Calculated properties

HgB2SnO6 (R-3), neutral B vacancy, 40-atom cell, from the pure elements / HSE06 hybrid DFT (remark: doubtful: it includes the strain energy of another functional's geometry) / formation energy: 11.39 eV
tetragonal NiPd3S4 (No. 84) / BEEF-vdW (remark: doubtful: it includes the strain energy of another functional's geometry) / formation energy: -0.37 eV per atom
Co2FeAl (Fm-3m), Li substituting for Co, 6.25% Li / r2SCAN meta-GGA / density of states within about 0.4 eV of the Fermi level: 0.363 states/eV per atom / spin polarisation near the Fermi level: -4.49 % / net spin moment of the cell: 39.66 μB / largest spin moment on one atom: 2.916 μB
orthorhombic CHfN4Zr4(010) (No. 44), 9.1 Å thick film / DFT (PBEsol) / surface energy: 1.66 J/m²
orthorhombic ordered Li3As0.5P0.5 (No. 38) / vdW-DF / volume: 16.1 Å³ per atom
hexagonal BiFeSbSc3Ti3 (No. 174) / DFT (PBEsol) / energy of mixing from Sc3Ti3FeBi2 and Sc3Ti3FeSb2 in the P-62m structure: 1.025 meV/atom
VRu3Ge2 (P4/mmm) / DFT (PBEsol) / net magnetic moment: 0.12 μB per atom
monoclinic ordered SrNiSn0.5Si0.25Ge1.25 (No. 8) / DFT (PBEsol) / density of states within about 0.4 eV of the Fermi level: 0.483 states/eV per atom / energy of mixing from Sr2Ni2SnSi3 and Sr2Ni2SnGe3 in the Cm structure: 6.904 meV/atom
B2 NiAl (Pm-3m), Mg substituting for Ni, 1 in 16 / BEEF-vdW / substitution energy: 2.05 eV
Y2Sc3InN6 (Pmm2) / HSE06 hybrid DFT / calculated widest gap near the Fermi level: 1.494 eV / calculated gap between filled and empty levels: 1.494 eV
MgIn2Se4 (I-4) / GW (G0W0@r²SCAN) / calculated widest gap near the Fermi level: 2.498 eV / calculated gap between filled and empty levels: 2.498 eV
hexagonal gadolinium indate, Gd-site Hf (Hf_Gd) (site 2 of 2), 1 out of 6 / HSE06 hybrid DFT (remark: doubtful) / net spin moment of the cell: 35 μB / largest spin moment on one atom: 6.844 μB
trigonal Mo5N8V3 (No. 164), N-site O (O_N) (next to 3 Mo and 3 V), 1 out of 16 / DFT (PBEsol) / substitution energy: -1.27 eV
cubic dinickel silicide(111) (No. 225), 9.1 Å thick film / HSE06 hybrid DFT / density of states within about 0.2 eV of the Fermi level: 0.263 states/eV per atom
monoclinic ordered Ge0.875Si0.125 (No. 6), Ge-site P (P_Ge) (site 7 of 7), 1 out of 28 / SG4 (remark: doubtful: it includes the strain energy of another functional's geometry) / substitution energy: 0.39 eV
tetragonal AgBiSn (No. 107) / HISS / calculated band gap: 0.00 eV
rhombohedral Cd2MgSe5Sn2 (No. 160) / DFT (PBEsol) / lowest optical phonon at the zone centre (negative if imaginary): 41.75 cm⁻¹
tetragonal LaSiZn3 (No. 107), neutral antisite La on the Zn sublattice (La_Zn) (4-fold site), 25-atom supercell / r2SCAN meta-GGA / density of states within about 0.4 eV of the Fermi level: 0.319 states/eV per atom
tetragonal La4Sn3Y (No. 140) / WC (remark: doubtful: it includes the strain energy of another functional's geometry) / formation energy: -0.74 eV per atom
tetragonal In2NTi6 (No. 123), Ti-site Sn (Sn_Ti) (14-fold site), x_Sn = 16.7% / HSE06 hybrid DFT / density of states within about 0.4 eV of the Fermi level: 0.676 states/eV per atom
hexagonal NbRu3(0001) (No. 194), 4.3 Å thick film / rVV10 (remark: doubtful: it includes the strain energy of another functional's geometry) / surface energy: 2.40 J/m²
rhombohedral Ge4Ni2Pd (No. 166) / N12 / density of states within about 0.4 eV of the Fermi level: 0.369 states/eV per atom
monoclinic BiNSr2Zn (No. 11), Bi-site Si (Si_Bi), 1 out of 6 / HSE06 hybrid DFT / calculated widest gap near the Fermi level: 0.415 eV / calculated gap between filled and empty levels: 0.000 eV
monoclinic PtSn2(100) (No. 14), 12.1 Å thick film / r²SCAN+SOC / density of states within about 0.2 eV of the Fermi level: 0.456 states/eV per atom
rhombohedral Br2IK (No. 166), neutral Br vacancy (V_Br), 28-atom supercell / DFT (PBEsol) / calculated widest gap near the Fermi level: 1.203 eV / calculated gap between filled and empty levels: 0.619 eV
rhombohedral Cl6K2NaSb (No. 146), neutral antisite Sb on the Cl sublattice (Sb_Cl) (site 1 of 2), 30-atom supercell / TASK / calculated widest gap near the Fermi level: 2.019 eV / calculated gap between filled and empty levels: 2.019 eV
rhombohedral HfSb2Sr (No. 166) / DFT (PBEsol) / formation energy: -0.75 eV per atom
tetragonal ordered PbS0.2Se0.8(100) (No. 87), 9.6 Å thick film / r2SCAN meta-GGA / ionization potential: 4.75 eV
cubic ordered Mg2Si0.5Ge0.5O4 (No. 216) / DFT (PBEsol) / bulk modulus: 174 GPa
trigonal Al2CoCuNi (No. 156) / DFT-LDA / density of states within about 0.4 eV of the Fermi level: 0.592 states/eV per atom
monoclinic ordered MgGe0.5Si0.5O3(010) (No. 14), 7.6 Å thick film / r²SCAN+rVV10 / ionization potential: 6.71 eV
orthorhombic AgCu3Hf2In4Mg4Zr2 (No. 35) / PET-OMAD-S (machine-learned potential) / volume: 18.8 Å³ per atom